- In-Zn-O in the amorphous phase (In:Zn at. ratio 2:1), In atom (bonded to 5 O; 3.04 Å from the defect) at interstitial H (charge -1; as H on metal; nearest metals In at 1.8 Å, In at 1.9 Å, Zn at 2.9 Å, In at 3.0 Å and Zn at 3.4 Å): r2SCAN meta-GGA (remark: not checked against measurements; a learned potential made the glass; usually not the lowest form at this charge; without the cell's charged background, about 0.2 eV higher per unit of positive charge; with the core hole its sign may differ) initial-state In 1s binding-energy shift (relative to its element's mean in the defect-free film) -0.03 eV, initial-state In 1s binding-energy shift (relative to the same atom without the defect) -0.19 eV
- amorphous mixed oxide of indium, gallium and zinc in the atomic proportions 3:1:1, In atom (bonded to 6 O; 3.09 Å from the defect) at an O vacancy holding two H (charge +2; as one H on metal and a hydroxyl; the missing O was bonded to 3 In; nearest metals In at 1.8 Å, In at 2.5 Å, In at 2.7 Å, Zn at 3.3 Å and In at 3.5 Å): r2SCAN meta-GGA (remark: not checked against measurements; a learned potential made the glass; without the cell's charged background, about 0.2 eV higher per unit of positive charge; with the core hole its sign may differ) initial-state In 1s binding-energy shift (relative to its element's mean in the defect-free film) 0.12 eV, initial-state In 1s binding-energy shift (relative to the same atom without the defect) 0.20 eV
- In-Ga-O in the amorphous phase (In:Ga at. ratio 3:1), In atom (bonded to 5 O; 3.79 Å from the defect) at interstitial H (charge +1; as a hydroxyl; nearest metals Ga at 2.4 Å, In at 2.5 Å, Ga at 2.5 Å, In at 2.6 Å and In at 3.3 Å): r2SCAN meta-GGA (remark: not checked against measurements; a learned potential made the glass; without the cell's charged background, about 0.2 eV higher per unit of positive charge; with the core hole its sign may differ) initial-state In 1s binding-energy shift (relative to its element's mean in the defect-free film) -0.27 eV, initial-state In 1s binding-energy shift (relative to the same atom without the defect) -0.01 eV
- amorphous In-Ga-Zn oxide (In:Ga:Zn = 3:1:2), In atom (bonded to 5 O; 3.55 Å from the defect) at interstitial H (charge -1; as H on metal; nearest metals In at 1.7 Å, Ga at 2.9 Å, In at 3.0 Å, In at 3.4 Å and In at 3.4 Å): r2SCAN meta-GGA (remark: not checked against measurements; a learned potential made the glass; usually not the lowest form at this charge; without the cell's charged background, about 0.2 eV higher per unit of positive charge; with the core hole its sign may differ) initial-state In 1s binding-energy shift (relative to its element's mean in the defect-free film) 0.35 eV, initial-state In 1s binding-energy shift (relative to the same atom without the defect) 0.02 eV
- amorphous mixed oxide of indium, gallium and zinc in the atomic proportions 4:1:1, In atom (bonded to 6 O; to 5 O without the defect; 3.96 Å from the defect) at an O vacancy holding one H (charge -1; as H on metal; the missing O was bonded to 4 In; nearest metals In at 1.8 Å, In at 2.0 Å, In at 2.6 Å, In at 2.8 Å and In at 3.4 Å): r2SCAN meta-GGA (remark: not checked against measurements; a learned potential made the glass; it may ionize in a larger cell; metals trap two of the electrons, and in HSE06 such forms are almost never as stable as charge +1; without the cell's charged background, about 0.2 eV higher per unit of positive charge; with the core hole its sign may differ) initial-state In 1s binding-energy shift (relative to its element's mean in the defect-free film) 0.24 eV, initial-state In 1s binding-energy shift (relative to the same atom without the defect) 0.51 eV
- amorphous mixed oxide of indium, gallium and zinc in the atomic proportions 10:1:1, In atom (with a share of the trapped electrons; neighbours O at 2.16, 2.18 and 2.22 Å; nearest metal In at 2.90 Å; 2.62 Å from the defect) at interstitial H (charge -1; as a hydroxyl; nearest metals In at 2.4 Å, In at 2.5 Å, In at 2.5 Å, In at 2.6 Å and In at 3.1 Å): r2SCAN meta-GGA (remark: not checked against measurements; a learned potential made the glass; it may ionize in a larger cell; metals trap two of the electrons, and in HSE06 such forms are almost never as stable as charge +1; includes a lasting rearrangement of the glass; without the cell's charged background, about 0.2 eV higher per unit of positive charge; with the core hole its sign may differ) initial-state In 1s binding-energy shift (relative to its element's mean in the defect-free film) 0.64 eV, initial-state In 1s binding-energy shift (relative to the same atom without the defect) 0.46 eV
- low-density a-InGaZnO4 model with ρ = 5.53 g·cm⁻³, In atom (bonded to 4 O; to 5 O without the defect; 2.33 Å from the defect) at an O vacancy holding one H (charge +1; as H on metal; the missing O was bonded to 1 In, 1 Ga and 2 Zn; nearest metals Ga at 1.9 Å, Zn at 2.0 Å, In at 2.3 Å, Zn at 2.6 Å and Ga at 3.5 Å): r2SCAN meta-GGA (remark: not checked against measurements; a learned potential made the glass; without the cell's charged background, about 0.2 eV higher per unit of positive charge; with the core hole its sign may differ) initial-state In 1s binding-energy shift (relative to its element's mean in the defect-free film) 0.62 eV, initial-state In 1s binding-energy shift (relative to the same atom without the defect) 0.56 eV
- amorphous In2O3, In atom (neighbours O at 2.02, 2.04, 2.08 and 2.14 Å; nearest metal In at 3.33 Å; 2.19 Å from the defect) at an O vacancy (charge +2; the missing O was bonded to 4 In; nearest metals In at 2.1 Å, In at 2.2 Å, In at 2.9 Å, In at 3.0 Å and In at 3.9 Å): r2SCAN meta-GGA (remark: not checked against measurements; a learned potential made the glass; without the cell's charged background, about 0.2 eV higher per unit of positive charge; with the core hole its sign may differ) initial-state In 1s binding-energy shift (relative to its element's mean in the defect-free film) 0.38 eV, initial-state In 1s binding-energy shift (relative to the same atom without the defect) 0.55 eV
- amorphous mixed oxide of indium, gallium and zinc in the atomic proportions 5:1:6, In atom (bonded to 6 O; 3.09 Å from the defect) at interstitial H (charge +1; as a hydroxyl; nearest metals Zn at 2.2 Å, Zn at 2.5 Å, In at 2.6 Å, In at 2.7 Å and Ga at 2.9 Å): r2SCAN meta-GGA (remark: not checked against measurements; a learned potential made the glass; without the cell's charged background, about 0.2 eV higher per unit of positive charge; with the core hole its sign may differ) initial-state In 1s binding-energy shift (relative to its element's mean in the defect-free film) 0.13 eV, initial-state In 1s binding-energy shift (relative to the same atom without the defect) 0.13 eV
- amorphous mixed oxide of indium, gallium and zinc in the atomic proportions 4:2:3, In atom (bonded to 5 O; 3.44 Å from the defect) at an O vacancy (charge 0; the missing O was bonded to 1 In, 1 Ga and 1 Zn; nearest metals In at 1.4 Å, Zn at 1.9 Å, Zn at 2.7 Å, Ga at 3.1 Å and In at 3.4 Å): r2SCAN meta-GGA (remark: not checked against measurements; a learned potential made the glass; with the core hole its sign may differ) initial-state In 1s binding-energy shift (relative to its element's mean in the defect-free film) 0.12 eV, initial-state In 1s binding-energy shift (relative to the same atom without the defect) -0.08 eV
- amorphous mixed oxide of indium, gallium and zinc in the atomic proportions 1:3:2, In atom (bonded to 5 O; 3.72 Å from the defect) at an O vacancy holding one H (charge -1; as H on metal; the missing O was bonded to 2 In, 1 Ga and 1 Zn; nearest metals Ga at 1.8 Å, In at 1.9 Å, Zn at 2.6 Å, In at 3.0 Å and Ga at 3.6 Å): r2SCAN meta-GGA (remark: not checked against measurements; a learned potential made the glass; it may ionize in a larger cell; metals trap two of the electrons, and in HSE06 such forms are almost never as stable as charge +1; without the cell's charged background, about 0.2 eV higher per unit of positive charge; with the core hole its sign may differ) initial-state In 1s binding-energy shift (relative to its element's mean in the defect-free film) 0.29 eV, initial-state In 1s binding-energy shift (relative to the same atom without the defect) 0.21 eV
- amorphous In-Zn oxide (In:Zn = 1:3), In atom (bonded to 5 O; 2.18 Å from the defect) at an O vacancy (charge +2; the missing O was bonded to 1 In and 3 Zn; nearest metals Zn at 2.1 Å, In at 2.2 Å, Zn at 2.3 Å, Zn at 2.4 Å and In at 3.4 Å): r2SCAN meta-GGA (remark: not checked against measurements; a learned potential made the glass; includes a lasting rearrangement of the glass; without the cell's charged background, about 0.2 eV higher per unit of positive charge; with the core hole its sign may differ) initial-state In 1s binding-energy shift (relative to its element's mean in the defect-free film) 0.35 eV, initial-state In 1s binding-energy shift (relative to the same atom without the defect) 0.15 eV
- amorphous In-Zn oxide (In:Zn = 5:1), In atom (bonded to 4 O; 3.46 Å from the defect) at an O vacancy (charge 0; the missing O was bonded to 4 In; nearest metals In at 2.0 Å, In at 2.1 Å, In at 2.3 Å, In at 2.4 Å and In at 3.5 Å): r2SCAN meta-GGA (remark: not checked against measurements; a learned potential made the glass; it may ionize in a larger cell; with the core hole its sign may differ) initial-state In 1s binding-energy shift (relative to its element's mean in the defect-free film) 0.48 eV, initial-state In 1s binding-energy shift (relative to the same atom without the defect) 0.09 eV
- amorphous mixed oxide of indium, gallium and zinc in the atomic proportions 1:1:4, In atom (with a share of the trapped electrons; neighbours O at 2.14, 2.15, 2.30 and 2.46 Å; nearest metal In at 2.79 Å; 4.9 Å from the defect) at interstitial H (charge -1; as a hydroxyl; nearest metals In at 2.5 Å, Zn at 2.7 Å, Zn at 2.7 Å, Zn at 2.7 Å and Zn at 2.7 Å): r2SCAN meta-GGA (remark: not checked against measurements; a learned potential made the glass; metals trap two of the electrons, and in HSE06 such forms are almost never as stable as charge +1; includes a lasting rearrangement of the glass; without the cell's charged background, about 0.2 eV higher per unit of positive charge; with the core hole its sign may differ) initial-state In 1s binding-energy shift (relative to its element's mean in the defect-free film) 0.33 eV, initial-state In 1s binding-energy shift (relative to the same atom without the defect) -0.06 eV
- amorphous In-Ga-Zn oxide (In:Ga:Zn = 5:1:3), In atom (bonded to 6 O; 3.94 Å from the defect) at an O vacancy holding one H (charge -1; as H on metal; the missing O was bonded to 1 Ga and 2 Zn; nearest metals Zn at 2.0 Å, Zn at 2.0 Å, Ga at 2.1 Å, In at 2.6 Å and Ga at 3.3 Å): r2SCAN meta-GGA (remark: not checked against measurements; a learned potential made the glass; metals trap two of the electrons, and in HSE06 such forms are almost never as stable as charge +1; without the cell's charged background, about 0.2 eV higher per unit of positive charge; with the core hole its sign may differ) initial-state In 1s binding-energy shift (relative to its element's mean in the defect-free film) 0.22 eV, initial-state In 1s binding-energy shift (relative to the same atom without the defect) 0.07 eV
- In-Ga-O in the amorphous phase (In:Ga at. ratio 2:1), In atom (with a share of the trapped electrons; neighbours O at 2.16, 2.16, 2.22 and 2.24 Å; nearest metal Ga at 2.92 Å; 2.13 Å from the defect) at an O vacancy (charge 0; the missing O was bonded to 1 In and 2 Ga; nearest metals Ga at 2.0 Å, In at 2.1 Å, Ga at 2.3 Å, In at 2.4 Å and In at 3.2 Å): r2SCAN meta-GGA (remark: not checked against measurements; a learned potential made the glass; with the core hole its sign may differ) initial-state In 1s binding-energy shift (relative to its element's mean in the defect-free film) 0.36 eV, initial-state In 1s binding-energy shift (relative to the same atom without the defect) 0.64 eV
- amorphous mixed oxide of indium, gallium and zinc in the atomic proportions 3:2:1, In atom (bonded to 5 O; 3.31 Å from the defect) at an O vacancy (charge +2; the missing O was bonded to 2 In, 1 Ga and 1 Zn; nearest metals Zn at 2.5 Å, In at 2.8 Å, Ga at 2.8 Å, In at 3.3 Å and In at 3.5 Å): r2SCAN meta-GGA (remark: not checked against measurements; a learned potential made the glass; includes a lasting rearrangement of the glass; without the cell's charged background, about 0.2 eV higher per unit of positive charge; with the core hole its sign may differ) initial-state In 1s binding-energy shift (relative to its element's mean in the defect-free film) 0.01 eV, initial-state In 1s binding-energy shift (relative to the same atom without the defect) -0.10 eV
- amorphous In-Ga-Zn oxide (In:Ga:Zn = 1:1:2), In atom (bonded to 6 O; 2.99 Å from the defect) at interstitial H (charge -1; as a hydroxyl; nearest metals Zn at 2.3 Å, Zn at 2.3 Å, Ga at 2.5 Å, Ga at 2.8 Å and In at 3.0 Å): r2SCAN meta-GGA (remark: not checked against measurements; a learned potential made the glass; metals trap two of the electrons, and in HSE06 such forms are almost never as stable as charge +1; without the cell's charged background, about 0.2 eV higher per unit of positive charge; with the core hole its sign may differ) initial-state In 1s binding-energy shift (relative to its element's mean in the defect-free film) 0.03 eV, initial-state In 1s binding-energy shift (relative to the same atom without the defect) -0.02 eV
- amorphous In-Ga-Zn oxide (In:Ga:Zn = 2:1:1), In atom (bonded to 4 O; to 6 O without the defect; 3.24 Å from the defect) at interstitial H (charge -1; as a hydroxyl; nearest metals Ga at 2.5 Å, Ga at 2.6 Å, In at 2.7 Å, In at 2.7 Å and In at 2.8 Å): r2SCAN meta-GGA (remark: not checked against measurements; a learned potential made the glass; metals trap two of the electrons, and in HSE06 such forms are almost never as stable as charge +1; includes a lasting rearrangement of the glass; without the cell's charged background, about 0.2 eV higher per unit of positive charge; with the core hole its sign may differ) initial-state In 1s binding-energy shift (relative to its element's mean in the defect-free film) 0.94 eV, initial-state In 1s binding-energy shift (relative to the same atom without the defect) 0.56 eV
- amorphous In-Zn oxide (In:Zn = 1:2), In atom (bonded to 6 O; 3.87 Å from the defect) at an O vacancy holding one H (charge +1; as H on metal; the missing O was bonded to 1 In and 3 Zn; nearest metals Zn at 1.6 Å, Zn at 2.3 Å, In at 2.3 Å, Zn at 2.9 Å and Zn at 3.6 Å): r2SCAN meta-GGA (remark: not checked against measurements; a learned potential made the glass; includes a lasting rearrangement of the glass; without the cell's charged background, about 0.2 eV higher per unit of positive charge; with the core hole its sign may differ) initial-state In 1s binding-energy shift (relative to its element's mean in the defect-free film) -0.09 eV, initial-state In 1s binding-energy shift (relative to the same atom without the defect) -0.09 eV
- amorphous mixed oxide of indium, gallium and zinc in the atomic proportions 2:1:2, In atom (bonded to 5 O; 3.68 Å from the defect) at an O vacancy (charge 0; the missing O was bonded to 1 In, 1 Ga and 1 Zn; nearest metals Ga at 1.6 Å, Zn at 1.6 Å, In at 2.0 Å, In at 3.5 Å and Ga at 3.6 Å): r2SCAN meta-GGA (remark: not checked against measurements; a learned potential made the glass; with the core hole its sign may differ) initial-state In 1s binding-energy shift (relative to its element's mean in the defect-free film) 0.40 eV, initial-state In 1s binding-energy shift (relative to the same atom without the defect) -0.03 eV
- amorphous mixed oxide of indium, gallium and zinc in the atomic proportions 1:2:1, In atom (bonded to 5 O; 3.91 Å from the defect) at an O vacancy holding one H (charge -1; as H on metal; the missing O was bonded to 1 In and 2 Ga; nearest metals In at 1.6 Å, Ga at 1.7 Å, Ga at 2.0 Å, Zn at 3.4 Å and In at 3.8 Å): r2SCAN meta-GGA (remark: not checked against measurements; a learned potential made the glass; metals trap two of the electrons, and in HSE06 such forms are almost never as stable as charge +1; without the cell's charged background, about 0.2 eV higher per unit of positive charge; with the core hole its sign may differ) initial-state In 1s binding-energy shift (relative to its element's mean in the defect-free film) -0.08 eV, initial-state In 1s binding-energy shift (relative to the same atom without the defect) -0.11 eV
- amorphous mixed oxide of indium, gallium and zinc in the atomic proportions 2:2:1, In atom (bonded to 5 O and 1 H; to 5 O without the defect; 1.92 Å from the defect) at interstitial H (charge -1; as H on metal; nearest metals In at 1.9 Å, In at 1.9 Å, Zn at 3.0 Å, Ga at 3.3 Å and In at 3.4 Å): r2SCAN meta-GGA (remark: not checked against measurements; a learned potential made the glass; usually not the lowest form at this charge; without the cell's charged background, about 0.2 eV higher per unit of positive charge; with the core hole its sign may differ) initial-state In 1s binding-energy shift (relative to its element's mean in the defect-free film) -0.06 eV, initial-state In 1s binding-energy shift (relative to the same atom without the defect) -0.12 eV
- In-Ga-O in the amorphous phase (In:Ga at. ratio 1:1), In atom (bonded to 5 O; to 6 O without the defect; 2.33 Å from the defect) at an O vacancy (charge 0; the missing O was bonded to 1 In and 2 Ga; nearest metals Ga at 1.5 Å, Ga at 1.6 Å, In at 2.3 Å, In at 3.5 Å and Ga at 3.6 Å): r2SCAN meta-GGA (remark: not checked against measurements; a learned potential made the glass; includes a lasting rearrangement of the glass; with the core hole its sign may differ) initial-state In 1s binding-energy shift (relative to its element's mean in the defect-free film) 0.15 eV, initial-state In 1s binding-energy shift (relative to the same atom without the defect) 0.47 eV